Computed values

- a-SiBCN (8 at.% H, Si28B24N54C8H10 supercell), reaction B-N + HF → B-F + H-N of one molecule with one B-N bond, at one 1.51 Å bond picked as typical, with the attacked B bonded to 2 N and 1 C, and the leaving N to 1 B and 2 Si at angles of 124° and 140° to the bond, with the molecule beside it, before it reacts: r2SCAN+rVV10 (remark: the glass is a bond-switching model) distance from the attacked B to the leaving N 1.53 Å, distance from the attacked B to the molecule's F 2.02 Å, distance from the molecule's F to the transferred H 0.97 Å, distance from the leaving N to the transferred H 2.39 Å
- a-In–Ga–Zn–O with cation ratio In:Ga:Zn = 2:1:1, O atom (bonded to 3 In; 2.88 Å from the defect) at an O vacancy (charge +2; the missing O was bonded to 3 In and 1 Zn; nearest metals In at 2.4 Å, Zn at 2.5 Å, In at 2.6 Å, In at 2.6 Å and In at 3.4 Å): r2SCAN meta-GGA (remark: not checked against measurements; a learned potential made the glass; without the cell's charged background, about 0.2 eV higher per unit of positive charge; with the core hole its sign may differ) initial-state O 1s binding-energy shift (relative to its element's mean in the defect-free film) -0.38 eV, initial-state O 1s binding-energy shift (relative to the same atom without the defect) 0.20 eV
- silicon-rich hydrogenated amorphous silicon nitride (SiN:H) with 13% H (modelled as Si52N56H16), reaction Si-N + H2 → Si-H + H-N of one molecule with one Si-N bond, at one 1.75 Å bond picked as typical, with the attacked Si bonded to 4 N, and the leaving N to 3 Si at angles of 125° and 127° to the bond: rev-vdW-DF2 on r2SCAN+rVV10 geometries (remark: barely checked against measurements; the glass is a bond-switching model; other bonds change too; probably about 0.2 eV too low, to judge by coupled cluster on molecules; the highest of 2 saddles; a higher saddle may lie on the way) transition-state energy (relative to the free gas and the empty glass) 2.52 eV, activation barrier (from the molecule's lowest state beside the bond) 2.68 eV
- intact Zn–O bond near the amorphous SiO2/amorphous InGaZnO4 interface, 0.6 Å into the amorphous SiO2 from interface 1, total charge 0, reaction: Zn-O + H2O → Zn-OH + H-O: r2SCAN meta-GGA (remark: one path at one site in one model; the bonds that change differ from those named; not checked against measurements) energy of the initial state relative to the neutral site alone and H2O in the gas -0.33 eV, energy of the transition state relative to the neutral site alone and H2O in the gas 1.66 eV, energy of the final state relative to the neutral site alone and H2O in the gas 1.40 eV
- gaseous BMe2(O2CH): PBE0-D3(BJ) B-C distance (centre to ligand) 1.572 Å, B-O distance (centre to ligand) 1.631 Å, intrinsic atomic orbital charge on the central B 0.47 e, Bader charge on the central B 2.09 e
- W substituting for Ta in amorphous TaC, site-averaged: RPBE on r2SCAN geometries (remark: not checked against measurements; a learned potential made the glass; sites were chosen for an easy hop of the host's atom) binding energy to a neighbouring Ta vacancy (positive if they attract) -0.10 eV, barrier to hop into a neighbouring Ta vacancy 1.55 eV, activation energy of the vacancy hop relative to Ta's own (barrier difference less binding) 0.26 eV
- Ir(111) with an adlayer of Cl atoms, 1.03 nm² surface supercell: r2SCAN+rVV10//rev-vdW-DF2 mean formation energy per adsorbate (1.0 per nm², against Cl2(g)) -2.10 eV, mean formation energy per adsorbate (1.9 per nm², against Cl2(g)) -2.06 eV, mean formation energy per adsorbate (3.9 per nm², against Cl2(g)) -2.01 eV, mean formation energy per adsorbate (4.8 per nm², against Cl2(g)) -1.98 eV, mean formation energy per adsorbate (6.8 per nm², against Cl2(g)) -1.94 eV, mean formation energy per adsorbate (7.8 per nm², against Cl2(g)) -1.91 eV
- the reaction SiH2Cl2* → SiH2Cl* + Cl* on Si-terminated CoSi2(111): harmonic transition-state theory on rev-vdW-DF2 (remark: this method missed its lab check on barriers) log10 of the forward rate constant in s⁻¹ (200 °C) 3.9, log10 of the forward rate constant in s⁻¹ (300 °C) 5.3, log10 of the forward rate constant in s⁻¹ (400 °C) 6.3, log10 of the backward rate constant in s⁻¹ (300 °C, per site at unit coverages) -0.5, log10 of the reaction probability per collision from the gas (300 °C) -7.7